Computed values

- Y₂S₃ (yttrium(III) sulfide) (R3̄m, rhombohedral), (0001) facet: r²SCAN+rVV10 specific surface energy 0.12 J m⁻²
- Pb₅Co₃Si (C2/m, monoclinic), (1 0 1̄) facet: r²SCAN specific surface energy 0.61 J m⁻²
- Pb3(AsO4)2 (P21/c), (100) surface: r²SCAN specific surface energy 0.24 J m⁻²
- Pb₃BaO₄ (P6̄2c, hexagonal), (213̄0) facet: r²SCAN specific surface energy 0.43 J m⁻²